r²SCAN+rVV10 run on Cu2SeSnTe3Zn (P1, triclinic) finished: shear modulus G = 25 GPa, Young's modulus of elasticity = 65 GPa
r²SCAN run on SbV2 (P4/nmm, tetragonal) finished: shear modulus G = 28 GPa, Young's modulus of elasticity = 72 GPa
r²SCAN run on Ni7Ta (P-6m2, hexagonal) finished: shear modulus G = 84 GPa, Young's modulus of elasticity = 225 GPa
r²SCAN+rVV10 run on Ba2LiNa6 (P-3m1, trigonal) finished: shear modulus G = 4 GPa, Young's modulus of elasticity = 10 GPa
r²SCAN run on LiMgPtAl (P4/nmm) finished: shear modulus G = 52 GPa, Young's modulus of elasticity = 131 GPa
r²SCAN+rVV10 run on BCo3LuNi (P6/mmm, hexagonal) finished: shear modulus G = 78 GPa, Young's modulus of elasticity = 204 GPa
r²SCAN run on Cu7Ge3 (C2/m, monoclinic) finished: shear modulus G = 35 GPa, Young's modulus of elasticity = 97 GPa
r²SCAN run on Hf3Mn8Nb (P3m1, trigonal), non-spin-polarized finished: shear modulus G = 39.9 GPa, Young's modulus of elasticity = 113 GPa